Computed values

Task: estimate the LDA result for W2SSe3 (space group P-6m2) (P-6m2 order with 20% unlike pairs) (remark: doubtful: it includes the strain energy of another functional's geometry).
Answer: relative energy taking the P3̄m1 atomic ordering with 20% unlike-species pairs as zero 0.126 meV atom⁻¹